Simulation summary

[HSE12s] monoclinic FeCo3Si2 in No. 12: density of states N(E) averaged over approximately E_F ± 0.2 eV = 0.098 states/eV per atom, DOS spin polarization near E_F = 79.87 %, highest spin magnetic moment among all atomic sites = 3.423 μ_B
[HSEsol] Pd2Bi in Cmc21, on the lattice of Pd2Sb: calculated E_gap = 0.0 eV; vs experiment: unstrained Pd2Bi (B8_1, P63/mmc): band gap 0 eV (a metal, no gap)
[r²SCAN] MnFe8Pt3Pd4 in P4mm: E_f = -0.2 eV atom⁻¹
[PET-OMAD-S (machine-learned potential)] MgCdZn4S6 in P3m1: V/N = 21 A^3/atom
[PBEsol] monoclinic Sr5B3O9F in No. 8 (remark: doubtful): hole effective mass m_h* harmonically averaged over directions = 2.996 mₑ
[r²SCAN] orthorhombic HfWTi2Si4 in No. 25, under 9 GPa: V/N = 15 A^3/atom
[HSE06] orthorhombic SrPb3V2O8 in No. 38, in the unit cell of Ba3SrV2O8: total magnetic moment per atom = 0.1 μB per atom
[HSE06] orthorhombic Ca2ZrSnO6 in No. 25 (remark: doubtful): hole effective mass m_h* harmonically averaged over directions = 1.528 mₑ